Computed values

Hf6MnRu5 (Immm, no. 71) | r²SCAN | shear modulus 106 GPa | E 270 GPa
YTa(AsO4)2(SeO4) (Cc, no. 9) | r²SCAN | shear modulus 23 GPa | E 59 GPa
Ti8FeCu3 (P4/mmm, no. 123) | r²SCAN | shear modulus 64 GPa | E 166 GPa
lithium metaplumbate (Li2PbO3) (C2/c, no. 15) | r²SCAN | shear modulus 42 GPa | E 109 GPa
MgNi5As2 (Immm, no. 71) | r²SCAN | shear modulus 50 GPa | E 134 GPa
Ti2W (P-3m1, no. 164) | r²SCAN | shear modulus 53 GPa | E 143 GPa
Hf2Al (I4/mcm, no. 140) | r2SCAN+rVV10 | shear modulus 62 GPa | E 158 GPa
Ru4AlGe3 (P4/mmm, no. 123) | r²SCAN | shear modulus 62 GPa | E 170 GPa